{"compound": "RuAl (CsCl prototype), Σ5 (310)[001] symmetric tilt GB, Al on Ru site", "system": "in place of an ruthenium atom 2.5 Å from the boundary plane, one antisite atom per 0.84 nm²", "method": "DFT (r2SCAN)", "remark": "not checked against measurements", "solute segregation energy, referenced to a substitutional site in bulk RuAl (negative values favour segregation) [eV]": 0.44}
{"compound": "Al in place of Ru at the RuAl(110) / TiN(111) (Ti-terminated) coincidence interface", "system": "1 antisite/1.64 nm², 13:21 surface-cell match, twist angle 11.3°, strain in TiN of 1.7% and -1.2%", "method": "RPBE", "remark": "not checked against measurements; an idealized interface, with no sites tried inside the TiN", "E_seg at the most stable segregation site, relative to a substitutional site in bulk RuAl (negative if bound) [eV]": -0.21}
{"compound": "Cl substituting for Ru at the RuAl(110)/Si-terminated 3C-SiC(111) coincidence interface", "system": "solute coverage 1 atom per 1.64 nm², 13:20 coincidence cell, 16.1° rotation, SiC strained 0.8% and -1.3%", "method": "RPBE", "remark": "not checked against measurements; an idealized interface, with no sites tried inside the SiC", "E_seg at the most stable segregation site, relative to a substitutional site in bulk RuAl (negative if bound) [eV]": -1.76}
{"compound": "Co substituting for Ru at the metastable form of the coincidence interface of RuAl(110) with O-terminated α-quartz SiO2(0001)", "system": "substituting on the most open Ru site, one solute atom per 1.26 nm², matched at 10:6 surface cells, rotated by 0°, SiO2 strained by 1.1% and -1%", "method": "DFT (r2SCAN)", "remark": "not checked against measurements; an idealized interface, with no sites tried inside the SiO2; the partner has distorted; the clean interface may be only metastable; the host has moments that may be an artifact; the interface was relaxed in a higher electronic state", "solute segregation energy, referenced to a substitutional site in bulk RuAl (negative values favour segregation) [eV]": -1.18}
{"compound": "Si in place of Ru at the RuAl(110) / TaN(0001) (WC-type, Ta-terminated) coincidence interface", "system": "on the most strongly compressed Ru site, 1.51 nm²/solute, 6:10 matched surface cells, rotated 24.7°, TaN strained by 1.6%/-0.5%", "method": "DFT (r2SCAN)", "remark": "not checked against measurements; an idealized interface, with no sites tried inside the TaN; a lower, rearranged form isn't counted", "solute segregation energy, referenced to a substitutional site in bulk RuAl (negative values favour segregation) [eV]": 0.49}
{"compound": "Al substituting for Ru at the coincidence interface of RuAl(110) with Ti(0001)", "system": "substituting on the most open Ru site, one antisite atom per 1.26 nm², matched at 10:18 surface cells, rotated by 5.3°, Ti strained by -2.2% and -4.2%", "method": "DFT (r2SCAN)", "remark": "not checked against measurements; an idealized interface, with no sites tried inside the Ti; a lower structure may exist; a lower, rearranged form isn't counted", "solute segregation energy, referenced to a substitutional site in bulk RuAl (negative values favour segregation) [eV]": 0.46}